Y3Ni8Ag (space group R3m), Sc(Y) (next to 12 Ni and 4 Y), 1 out of 9 by DFT-HSE06 => electronic DOS in a window of about ±0.4 eV centered on the Fermi energy 0.514 states/eV per atom
ScFeSi (space group P4/nmm), Cu(Fe), 1 out of 8 by DFT-HSE06 => electronic DOS in a window of about ±0.4 eV centered on the Fermi energy 0.416 states/eV per atom
CuO (space group P42/mmc), Ga(Cu), 1 out of 16 by r2SCAN+SOC => electronic DOS in a window of about ±0.4 eV centered on the Fermi energy 0.565 states/eV per atom
Sc7Cl12 (space group R-3), Y(Sc) (6-fold site), 1 out of 14 by DFT-PBEsol => electronic DOS in a window of about ±0.4 eV centered on the Fermi energy 0.698 states/eV per atom